Calculated properties

crystal  case  method  remark  initial-state ⟨E$_{B}$(defect) − E$_{B}$(no defect)⟩ for the O 1s level of the same atoms [eV]
amorphous InGaZnO4 (cooled at 3 K/ps)  11 non-hydroxyl O atoms (those within 4 Å of the defect) at interstitial H (charge +1; as a hydroxyl; nearest metals Zn at 2.4 Å, In at 2.6 Å, In at 2.7 Å, Zn at 2.9 Å and Zn at 3.0 Å)  r2SCAN meta-GGA  not checked against measurements; a learned potential made the glass; without the cell's charged background, about 0.2 eV higher per unit of positive charge  0.07